With PET-OMAD-S (machine-learned potential), we obtain for full-Heusler AuBa₂Sb a longitudinal speed of sound in a polycrystal of 2.805 km/s, a transverse speed of sound in a polycrystal of 1.526 km/s and an elastic Debye temperature of 157.1 K.

With GGA-PBEsol, we obtain for AgSnGaF6 (space group P312) (-1% biaxial strain in the (11-20) plane) a computed smallest direct gap of 2.566 eV.

With HSE, we obtain for CaF₈Pb₃ (space group Pm3̄m) a computed band gap of 5.80 eV.

Calculations on ordered Al₁.₅In₀.₅SiO₅ (space group Pnn2) (cell parameters taken from Al₃GaSi₂O₁₀) with HSE yield a computed band gap of 6.15 eV.

With GGA-PBEsol, we obtain for ordered Cd₀.₇₅Hg₀.₂₅S₀.₇₅Te₀.₂₅ (space group P3m1) a bulk modulus of 54 GPa.

Calculations on O₃SrTi (space group R3̄) (+1.5% isotropic strain within the (101̄0) plane) with PET-OMAD-S+D3(BJ) (machine-learned potential) yield an energy relative to the unstrained cell of 3.560 meV/atom and a mean in-plane stress, positive in tension of 2.947 GPa.

With AM05, we obtain for ordered Hg₀.₅Cd₀.₅Se₀.₅Te₀.₂₅S₀.₂₅ (space group P1) a computed band gap of 0.00 eV.

With rVV10, we obtain for Br₄F₄Pb₃Sn (space group Cm) a density of 5.849 g/cm³, a mean distance to the nearest neighbour of 2.587 Å, a lattice constant a of 12.23 Å, a lattice constant b of 9.014 Å, a lattice constant c of 6.611 Å and a β of the conventional cell of 117.8 °.

With HSE, we obtain for ordered Sr₀.₂₅Ca₀.₇₅S (space group P4/mmm) a computed band gap of 3.42 eV.

With r²SCAN, we obtain for β-BMn (-2% isotropic strain within the (100) plane) a longest distance from Mn to its first shell of neighbours of 2.216 Å and a strain normal to the (100) plane of 1.676 %.

Calculations on NiV (space group P2₁/m) with SevenNet-l3i5 (machine-learned potential) yield a lowest optical phonon at the zone centre (negative if imaginary) of 102.3 cm⁻¹.

With N12-SX, we obtain for ordered Cs₀.₅Rb₀.₅Te₀.₅Se₀.₅ (space group P3m1) a computed band gap of 1.63 eV.

Calculations on Co₂LaRh (space group R3̄m) with GGA-PBEsol yield a volume of 18.0 Å³/atom.

Calculations on MgO₃Zn₂ (space group I4/mmm) with WC yield a volume of 9.7 Å³/atom.

Calculations on MgTlInCl4 (space group Cm) with GGA-PBEsol yield a mean electronic relative permittivity of 4.294 and a long-wavelength refractive index (mean over directions) of 2.072.

With PET-OMat-S (machine-learned potential), we obtain for Ag₃LiPd₄Zr₄ (space group Imm2) a shear modulus (Hill average) of 40.80 GPa, a Young's modulus (Hill average) of 109.1 GPa, a highest zone-centre vibration of the computed cell of 433.9 cm⁻¹, a Poisson's ratio (Hill average) of 0.337, a longitudinal speed of sound in a polycrystal of 4.396 km/s and a transverse speed of sound in a polycrystal of 2.182 km/s.